| Formula | Space group | System | Functional | Result |
|---|---|---|---|---|
| Mg2SeTe | I-42d | -0.75% biaxial strain in the (100) plane | DFT (PBEsol) | lowest optical phonon at the zone centre (negative if imaginary) 58.19 cm⁻¹; mean lattice thermal conductivity at 300 K 6.937 W/(m K); lattice thermal conductivity across the c axis at 300 K 6.993 W/(m K); lattice thermal conductivity along the c axis at 300 K 6.827 W/(m K); mean lattice thermal conductivity at 300 K with a single isotope of each element 7.158 W/(m K) |
| CoCuAg8 | Cmmm | on the lattice of CoCuPt8 | r2SCAN meta-GGA | lowest optical phonon at the zone centre (negative if imaginary) 85.10 cm⁻¹ |
| CoLuC<sub>2</sub> | Amm2, No. 38 | [001]–[010] shear strain: +1.5% | HSE12 | lowest optical phonon at the zone centre (negative if imaginary) 158.8 cm⁻¹ |
| LaCaNaF<sub>6</sub> | P3, No. 143 | - | DFT (PBEsol) | lowest optical phonon at the zone centre (negative if imaginary) 88.63 cm⁻¹ |